Calculated properties

compound & symmetry & system & theory & remark & result \\
\hline
reaction CCl2(g) + e⁻ → CCl(g) + Cl⁻(g) & - & - & CCSD(T)//ωB97X-D3(BJ) & not checked against measurements & Eth (thermochemical, 0 K) -0.26 eV \\
InGaZnO4 in the amorphous phase & - & In atom (bonded to 5 O; to 6 O without the defect; 2.20 Å from the defect) at an O vacancy (charge +2; the missing O was bonded to 1 In, 1 Ga and 1 Zn; nearest metals In at 2.2 Å, Ga at 2.4 Å, Zn at 2.7 Å, Zn at 2.8 Å and In at 3.2 Å) & LAK on r2SCAN geometries & such values missed their lab check, which had only other elements; a learned potential made the glass & ¹¹⁵In C_Q 188 MHz \\
Si-H oxidation of Si(OH)F2-H by H2O2(aq) & - & 3 additional explicit water molecules, 1 M etchant, stepwise oxidation & LC-ωPBE-D3(BJ)/SMD//B3LYP-D4 & this method missed its lab check & effective activation Gibbs energy at 25 °C (maximum rise above the lowest preceding minimum, reactants included) 114.0 kJ mol⁻¹; common logarithm of the transition-state theory (TST) rate per bond per second in 1 molar etchant at 25 °C -7.2 \\
amorphous SiO2 with 4.1 OH per nm² & - & etch step (*O)3SiF + PF5(g) → (*O)2SiF2 + *OPF4 (PF5 breaking the Si-O back bond), at the Si that starts bonded to F at 1.56, O at 1.61, O at 1.62 and O at 1.63 Å, whose 1.61 Å bond breaks, 1.45 nm² cell & r2SCAN+rVV10 & one patch of a glass that a learned potential made; one site of one small amorphous model; the surface is metastable, as it has a lower form & zero-point vibrational energy (ZPVE) correction to the barrier height from the adsorbed state 0.01 eV; zero-point energy difference, transition state minus isolated reactants 0.03 eV; ΔE_ZPE of adsorption into the pre-reaction state 0.02 eV; vibrational zero-point correction to the product energy with respect to the infinitely separated reactants 0.02 eV \\
cadmium–lanthanum neutral-atom pair in isolation & - & collision treated classically, repulsive wall only, lowest state found, as a function of relative translational energy & scalar-relativistic CCSD(T) & not checked against measurements; less sure, as one determinant describes the pair poorly & momentum transfer cross-section σmt at a collision energy of 100 eV 5.65 Å²; momentum transfer cross-section σmt at a collision energy of 300 eV 3.60 Å²; momentum transfer cross-section σmt at a collision energy of 1000 eV 2.07 Å²; momentum transfer cross-section σmt at a collision energy of 3000 eV 1.12 Å² \\
wurtzite-type GaN with scandium substituted on 50% of the cation sites & - & film orientation (0001), biaxial strain +2%, one Ga24Sc24N48 SQS, switching path: uniform, via layered hexagonal & HSE06 on r2SCAN+rVV10 geometries & not checked against measurements & ferroelectric switching barrier 98.0 meV per formula unit \\
zincblende BN & - & Zr dopant on a B site, +1 charge state, 1 × 10²⁰ defects per cm³, excluding phonon scattering by free carriers & r2SCAN + T-matrix and Boltzmann transport & this method missed its lab check on dopants that give free carriers; the defect's scattering is probably a little low & lattice thermal conductivity reduction at 300 K 67 %; 300 K thermal resistivity rise due to defects 2.5 m K/kW \\
MnP-type NiSi & - & V_Ni-mediated Pt_Ni diffusion, path: the lowest for long-range travel along one line & PBEsol & a rival form or path lies close; not checked against measurements & activation energy for migration under hydrostatic strain, volume change -1.5% 2.561 eV; activation energy for migration under hydrostatic strain, volume change +1.5% 2.455 eV; migration energy at -2% biaxial strain in the (001) plane 2.448 eV; migration energy at +2% biaxial strain in the (001) plane 2.406 eV; migration energy at -1% strain under uniaxial stress along [100] 2.477 eV; migration energy at +1% strain under uniaxial stress along [100] 2.523 eV \\
Al(111) + 10.9 Cl/nm² (adsorbed on the bare surface) & - & removal of one surface atom as AlCl3(g), 0.83 nm^2 surface supercell & r2SCAN+rVV10 & not checked against measurements; a rebuilt layer, which a real surface needn't reach; an upper bound & lowest removal energy found among the sites, with any ligands supplied by the surface 1.26 eV \\
RuCl adsorbed on Ru(0001) & - & - & RPBE//rev-vdW-DF2 & the same calculation in rev-vdW-DF2 missed its lab check & formation energy referenced to solid Ru and gas-phase HCl and H2 -0.17 eV \\
sinoite (Si2N2O) & - & C-vacancy pair (C_N–V_O), charge -1, atom: Si with 1 C at 1.76 Å and 2 N at 1.77 to 1.79 Å, 1.4 Å from the defect & PBEsol ΔSCF on r2SCAN geometries & such values missed their lab check; the frozen core may make Si's shifts 10 to 20% too large & ΔEB(Si 2p) relative to the perfect crystal -1.94 eV \\
4H-SiC & P63mc & Si on C's site next to a vacancy of C, 4H polytype, charge +1, spin 1/2, on the quasi-cubic site of C and the quasi-cubic site of C, about C1 symmetry, nucleus: Si with 4 Si at 2.16 to 2.21 Å, part of the defect, 3.5 Å from the atom with the most spin & PBEsol on HSE06 geometries & the isotropic part lacks core polarization & Fermi-contact hyperfine coupling a for silicon-29 -4.88 MHz; anisotropic ²⁹Si hyperfine constant b (A∥ = a + 2b) -5.42 MHz \\